Calculated properties

r2SCAN run on Nd2CuTiO6 (#14) finished: spin polarisation of a current along its best direction = 0.00 %, largest altermagnetic splitting = 0.00 eV, mean altermagnetic splitting = 0.000 eV, lead of the best altermagnetic order over the best other = -5.0 meV per magnetic atom
r2SCAN run on V2NiSb2 (#187) (remark: not an altermagnet) finished: spin polarisation of a current along its best direction = 0.00 %, largest altermagnetic splitting = 0.00 eV, mean altermagnetic splitting = 0.000 eV